O solute at an asymmetric Σ75 (3 4̄ 0)/(2 1̄1 10) boundary (θ = 52.2°) in BCC W, energetically lowest configuration sampled, 2.66 solute atoms per square nanometre | DFT (PBEsol) (remark: not checked against measurements; the solute changed the boundary's structure; a lower structure may exist) | segregation energy from its most stable site in bulk W, mean per solute atom (negative if bound): -3.30 eV